First-principles data

La2CoIr3As4 [P-4m2] by DFT-r2SCAN => shear modulus of elasticity 57.5 GPa, Young's modulus E 152 GPa, Poisson ratio 0.33, mass per unit volume 10.9 g cm⁻³, modulus of hydrostatic compression 145 GPa, universal elastic anisotropy (A_U) 0.13
O11Ti6 [P-1] by r2SCAN+U => effective density of states for holes at T = 300 K 1.6e+20 cm⁻³, E(VB) − E(VB−1) in the spin channel of the valence-band maximum 0.04 eV, energy offset to the valence-band maximum of the other spin channel 0.20 eV
Zr3TaN2 [Cmcm] by DFT-r2SCAN => number of 4d electrons per zirconium atom in filled states 2.8, occupied Zr 4d band centre relative to E_F -2.43 eV, number of 5d electrons per tantalum atom in filled states 3.6, occupied Ta 5d band centre relative to E_F -2.55 eV, number of 2p electrons per nitrogen atom in filled states 4.0, occupied N 2p band centre relative to E_F -5.39 eV
α-Ti(HAsO4)2·H2O by r2SCAN+rVV10 shifted to the HSE06 gap => energy at which direct absorption first reaches 1 per micrometre 5.02 eV, calculated onset–gap separation (E_onset − E_gap) 0.04 eV, energy at which direct absorption first reaches 10 per micrometre 5.22 eV, linear absorption coefficient (direct transitions, 589 nm) 0.00 per μm, limiting efficiency of a 0.5-micrometre-thick solar cell based on the direct absorption spectrum 0.0 %